DFT results

| formula | system | theory | remark | C 1s binding energy (referenced to the vacuum level of the adsorbate-free surface, calibrated to one measured line) [eV] |
|---|---|---|---|---|
| α-cristobalite SiO2(101) (Si-H density 4.9 nm⁻²) | C atom (in C5H9O2; bonded to H, O and 2 C) of reacted acetylacetone (enol) (turned into C5H9O2 (with H from the slab, on Si)), coverage 0.61 per nm² | HSE06 ΔSCF on r2SCAN+rVV10 geometries | its lab check passed, but had no case like this; other products may be lower | 292.05 |
| bare bixbyite In2O3(111) | C atom (bonded to 3 H and C; 2.3 Å above the adsorbate-free surface's top heavy atom; one of 3 alike) of intact adsorbed Hf(NEtMe)4, coverage 0.56 per nm² | r2SCAN ΔSCF on r2SCAN+rVV10 geometries | its lab check passed, but had no case like this | 289.88 |
| β-Si3N4(0001) termination carrying 6.0 OH + 6.0 NH per nm² | C atom (in C12H33N4Zr; bonded to 3 H and N; C-N 1.45 Å) of reacted Zr(NEtMe)4 (turned into C12H33N4Zr (with H from the slab, on O)), coverage 0.67 per nm² | PBEsol ΔSCF on r2SCAN+rVV10 geometries | its lab check passed, but had no case like this; the surface is metastable, as it has a lower form; other products may be lower | 290.50 |
| bare Si0.5Ge0.5(100), with buckled dimers (p(2×2)) | C atom (in CH3; bonded to 3 H, and to Ge of the surface) of reacted InMe3 (split into CH3In (on Ge and Si), CH3 (on Ge) and CH3 (on Si)), coverage 0.82 per nm² | PBEsol ΔSCF on r2SCAN+rVV10 geometries | its lab check passed, but had no case like this; one random arrangement of the alloy; other products may be lower | 288.99 |